{"compound": "amorphous Hf0.5Zr0.5O2 on amorphous SiO2", "system": "Hf atom (bonded to 7 O at 2.10 to 2.31 Å; 3.0 Å into the amorphous Hf0.5Zr0.5O2 from the interface) in a stack", "method": "r2SCAN ΔSCF on HSE06 geometries", "remark": "atoms' shifts narrowly missed their lab check; one small model of the interface; the frozen core made Hf's shifts 21% too large in test molecules", "Hf 4f core-level shift with respect to the mean binding energy in the a-Hf0.5Zr0.5O2 interior [eV]": 0.26}